{"compound": "HfS2 (0001) [P-3m1] deposited on In6WO12 (0001) [R-3]", "method": "r²SCAN+rVV10", "W_sep [J/m²]": 0.368, "minimum interfacial distance [Å]": 2.98, "interface dipole potential step ΔV [eV]": -0.473}
{"compound": "hexagonal Ti4SiN3", "space_group": "P63/mmc, No. 194", "method": "r2SCAN meta-GGA", "formation energy from the elements [eV/atom]": -1.62}
{"compound": "LuPd (110) [Pm-3m] deposited on Si3Ge (112) [P-4m2] [diamond structure (110)]", "method": "r²SCAN+rVV10", "minimum interfacial distance [Å]": 2.54, "interface dipole potential step ΔV [eV]": -1.38}
{"compound": "ZrC/CdSe (10-10) Schottky junction", "method": "r²SCAN with HSE06 band edges", "remark": "this method failed a lab check: a barrier's change between two contacts on one III–V crystal; this method failed a lab check: a barrier's change between two nitrides or other such compounds on Si or Ge", "electron barrier height [eV]": -0.144, "hole barrier height [eV]": 1.56}
{"compound": "HfS2 (0001) [P-3m1] deposited on Sb2Te2Se (0001) [R-3m]", "method": "r²SCAN+rVV10", "W_sep [J/m²]": 0.250, "minimum interfacial distance [Å]": 3.57, "interface dipole potential step ΔV [eV]": 0.394}
{"compound": "rhombohedral Pt3InSn(0001)", "space_group": "R-3m, No. 166", "method": "RPBE", "remark": "on (0001), next to Pt", "DFT-RPBE H2 dissociation barrier starting from the gas-phase molecule [eV]": 0.97, "RPBE transition-state energy for H2 dissociation [eV]": 0.97, "DFT-RPBE energy of side-by-side H2 dissociation products [eV]": 0.60}
{"compound": "SiO2 (10-11) [P3221]/Si2CN4 (100) [Aea2], coincidence cell 2", "method": "r²SCAN+rVV10 with HSE06 band edges", "ΔEv (SiO2 relative to Si2CN4) [eV]": -2.20, "ΔEc (SiO2 relative to Si2CN4) [eV]": -0.108}
{"compound": "Fm-3m TiN(100) on Fm-3m CdF2(110), fit 2", "method": "r²SCAN+rVV10 with HSE06 band edges", "remark": "this method failed a lab check: a barrier's change between two metals on one substrate", "electron barrier height [eV]": 0.0308, "hole barrier height [eV]": 5.19}
{"compound": "orthorhombic Zr9Te8", "space_group": "Imm2, No. 44", "method": "r2SCAN meta-GGA", "formation energy from the elements [eV/atom]": -0.94}
{"compound": "Ge0.875Sn0.125/Si0.3125Ge0.6875, pseudomorphic on Si0.3125Ge0.6875(001)", "method": "HSE06+SOC", "ΔEc (Si0.3125Ge0.6875 relative to Ge0.875Sn0.125) [eV]": 0.0226, "ΔEv (Ge0.875Sn0.125 relative to Si0.3125Ge0.6875) [eV]": 0.577, "computed band gap Eg of Si0.3125Ge0.6875 [eV]": 0.931}
{"compound": "Cu2CdGeTe4 (110) [I-42m] deposited on SiO2 (100) [I-42d]", "method": "r²SCAN+rVV10", "minimum interfacial distance [Å]": 1.86}
{"compound": "TaIr3 (110) [Pm-3m] deposited on MnIr (112) [P4/mmm]", "method": "r²SCAN+rVV10", "W_sep [J/m²]": 6.64, "minimum interfacial distance [Å]": 2.68, "junction contact potential [eV]": 0.418}